Computed values

amorphous InGaZnO4 of low density (5.24 g/cm³), O atom (neighbours Ga at 1.94 Å (which has 3 O), Zn at 1.95 Å (4 O), In at 2.04 Å (5 O); 2.61 Å from the defect) at an O vacancy holding one H (charge -1; as H on metal; the missing O was bonded to 2 Ga and 1 Zn; nearest metals Ga at 1.4 Å, Ga at 1.4 Å, Zn at 1.9 Å, Ga at 3.8 Å and In at 3.8 Å) / r2SCAN meta-GGA (remark: not checked against measurements; a learned potential made the glass; metals trap two of the electrons, and in HSE06 such forms are almost never as stable as charge +1; without the cell's charged background, about 0.2 eV higher per unit of positive charge; with the core hole its sign may differ) / initial-state O 1s binding-energy shift (relative to its element's mean in the defect-free film): -0.27 eV / initial-state O 1s binding-energy shift (relative to the same atom without the defect): -0.27 eV